{"compound": "TiTaSi4", "space_group": "No. 38", "system": "Ta_Ti^0 defect, 30-atom cell, chemical potentials of the pure elements", "method": "DFT (PBEsol)", "formation energy [eV]": 1.0}
{"compound": "L10 PtFe", "space_group": "P4/mmm", "system": "neutral H interstitial, 32-atom cell, Pt-rich", "method": "DFT (PBEsol)", "remark": "not the ground state", "formation energy [eV]": 0.3}
{"compound": "Hf2ZrCN2", "space_group": "P3m1", "system": "neutral N interstitial, 24-atom cell, from the pure elements", "method": "DFT (r2SCAN)", "remark": "doubtful: it includes the strain energy of another functional's geometry", "formation energy [eV]": 2.6}
{"compound": "TiTaAl6", "space_group": "Cmmm", "system": "neutral Al vacancy (site 2 of 3), under +1.5% of biaxial strain in the (001) plane ({110} on the underlying tetragonal axes), 32-atom cell, from the pure elements", "method": "DFT (LDA)", "formation energy [eV]": 2.8}
{"compound": "TiSiC2", "space_group": "No. 156", "system": "V_Si^0 defect (site 3 of 4), 48-atom cell, chemical potentials of the pure elements", "method": "MACE-MPA-0 (machine-learned potential)", "formation energy [eV]": 5.2}
{"compound": "ordered W0.5Mo0.5Al5", "space_group": "No. 149", "system": "Mo_Al^0 defect (site 5 of 5), 36-atom cell, chemical potentials of the pure elements", "method": "PET-OMat-S (machine-learned potential)", "formation energy [eV]": 1.0}
{"compound": "TlInTe5", "space_group": "No. 82", "system": "Tl_i^0 defect, 28-atom cell, chemical potentials of the pure elements", "method": "DFT (PBEsol)", "remark": "doubtful", "formation energy [eV]": 0.4}
{"compound": "MgZn2O3", "space_group": "No. 8", "system": "O_i^0 defect, 36-atom cell, chemical potentials of the pure elements", "method": "PBEsol+D3", "remark": "doubtful: it includes the strain energy of another functional's geometry", "formation energy [eV]": 1.0}
{"compound": "TaMoS3Te", "space_group": "No. 156", "system": "V_Ta^0 defect, 24-atom cell, chemical potentials of the pure elements", "method": "MACE-MPA-0 (machine-learned potential)", "remark": "doubtful: it includes the strain energy of another functional's geometry", "formation energy [eV]": 5.2}
{"compound": "MnS", "space_group": "No. 166", "system": "V_S^0 defect, 28-atom cell, S-rich growth conditions", "method": "DFT (PBEsol)", "formation energy [eV]": 3.0}
{"compound": "nickeline (NiAs)", "space_group": "P63/mmc", "system": "neutral Ni-on-As antisite, 32-atom cell, Ni-rich", "method": "DFT (r2SCAN)", "remark": "doubtful: it includes the strain energy of another functional's geometry", "formation energy [eV]": 0.8}
{"compound": "ordered Sc0.5Al0.5N", "space_group": "No. 166", "system": "Al_Sc^0 defect, in-plane biaxial strain of +2%, (0001) orientation (pseudocubic {111}), 32-atom simulation cell, elemental phases as reference", "method": "DFT (LDA)", "formation energy [eV]": 1.9}
{"compound": "ordered PtPdGe0.5Si0.5", "space_group": "No. 47", "system": "V_Pt^0 defect, 24-atom cell, chemical potentials of the pure elements", "method": "DFT (r2SCAN)", "formation energy [eV]": 1.5}
{"compound": "half-Heusler TiCoSb", "system": "F_i^0 defect, 24-atom cell, chemical potentials of the pure elements", "method": "r2SCAN+rVV10", "formation energy [eV]": 0.6}
{"compound": "orthorhombic PdSe2", "space_group": "Pbca", "system": "neutral Li interstitial, 24-atom cell, Se-rich", "method": "rVV10", "formation energy [eV]": -0.2}
{"compound": "La2Y3LuO9", "space_group": "No. 8", "system": "La_Y^0 defect (site 1 of 3), 30-atom cell, chemical potentials of the pure elements", "method": "PET-OMat-S (machine-learned potential)", "formation energy [eV]": 0.3}
{"compound": "ordered InP0.75As0.25", "space_group": "No. 166", "system": "P_In^0 defect (next to 6 P), 32-atom cell, chemical potentials of the pure elements", "method": "SevenNet-0 (machine-learned potential)", "formation energy [eV]": 0.4}
{"compound": "WB", "space_group": "No. 15", "system": "B_i^0 defect, 32-atom cell, B-rich growth conditions", "method": "DFT (LDA)", "remark": "doubtful", "formation energy [eV]": 4.5}
{"compound": "WCoSi4", "space_group": "No. 123", "system": "Co_i^0 defect, 24-atom cell, chemical potentials of the pure elements", "method": "MACE-MPA-0 (machine-learned potential)", "formation energy [eV]": -0.3}
{"compound": "SrCaIr3O8", "space_group": "No. 160", "system": "Ca_Ir^0 defect, 26-atom cell, chemical potentials of the pure elements", "method": "DFT (PBEsol)", "formation energy [eV]": -4.4}
{"compound": "O3-NaTiO2", "space_group": "No. 166", "system": "V_Ti^0 defect, 28-atom cell, chemical potentials of the pure elements", "method": "PW91", "remark": "doubtful: it includes the strain energy of another functional's geometry", "formation energy [eV]": 1.1}
{"compound": "ordered W0.5Mo0.5Se2", "space_group": "No. 187", "system": "V_Se^0 defect (next to 3 W), 24-atom cell, chemical potentials of the pure elements", "method": "PET-OMat-S (machine-learned potential)", "remark": "doubtful: it includes the strain energy of another functional's geometry", "formation energy [eV]": 3.2}
{"compound": "RuO2", "space_group": "No. 136", "system": "V_O^0 defect, 24-atom cell, O-rich growth conditions", "method": "SevenNet-0 (machine-learned potential)", "formation energy [eV]": 3.2}
{"compound": "VWN2", "space_group": "No. 44", "system": "Vac_N^0 defect, 32-atom cell, chemical potentials of the pure elements", "method": "DFT (PBEsol)", "formation energy [eV]": 2.5}
{"compound": "ordered Si2.25Ge0.75N4", "space_group": "No. 1", "system": "V_Si^0 defect (site 7 of 9), 28-atom cell, chemical potentials of the pure elements", "method": "DFT (PBEsol)", "formation energy [eV]": 12.0}
{"compound": "rock-salt ZrN", "space_group": "No. 225", "system": "V_Zr^0 defect, 32-atom cell, Zr-rich growth conditions", "method": "DFT (r2SCAN)", "remark": "doubtful", "formation energy [eV]": 2.9}
{"compound": "HfTaNbC3", "space_group": "No. 107", "system": "V_C^0 defect (next to 1 Hf, 1 Nb and 4 Ta), 30-atom cell, chemical potentials of the pure elements", "method": "PET-OMat-S (machine-learned potential)", "formation energy [eV]": 0.5}
{"compound": "phenacite-type Ge3N4", "system": "V_Ge^0 defect, 28-atom cell, N-rich growth conditions", "method": "SevenNet-l3i5 (machine-learned potential)", "formation energy [eV]": 8.9}
{"compound": "In3GaAl2N6", "space_group": "P3m1", "system": "neutral Al-on-In antisite (site 3 of 3), 36-atom cell, from the pure elements", "method": "DFT (PBEsol)", "formation energy [eV]": -3.3}
{"compound": "Mg4SnSiO8", "space_group": "F-43m", "system": "neutral Sn-on-Mg antisite, 28-atom cell, from the pure elements", "method": "DFT (r2SCAN)", "formation energy [eV]": 6.0}
{"compound": "WSeTe", "space_group": "P-6m2", "system": "neutral Te vacancy, 24-atom cell, from the pure elements", "method": "rev-vdW-DF2", "formation energy [eV]": 2.1}
{"compound": "Na2CdCl4", "space_group": "No. 55", "system": "V_Na^0 defect, 28-atom cell, chemical potentials of the pure elements", "method": "DFT (PBEsol)", "formation energy [eV]": 4.7}